First-principles data

| Formula | Space group | Case | Functional | Static dielectric constant κ |
|---|---|---|---|---|
| Na3LuO3 (sodium lutetium oxide) | Pm-3m | - | PBEsol | 14.2 |
| FrTlBr2 (francium thallium bromide) | R-3m | - | PBEsol | 11.5 |
| GaAsS4 | I-4 | - | PBEsol | 9.8 |
| GaO (gallium oxide) | Imm2 | +1% axial strain in the [010] direction | r2SCAN | 7.7 |